1. ordered Sn0.5Si0.5C (P3m1), 38% unlike-species pairs, P3m1 ordering: SevenNet-l3i5 (machine-learned potential) ΔE relative to the P3m1 ordered structure (25% unlike pairs) 5.470 meV/atom
2. Zn2STe (P3m1), P3m1 order with 12% unlike pairs: Stillinger-Weber (force field) ΔE relative to the P3m1 ordered structure (25% unlike pairs) -2.108 meV/atom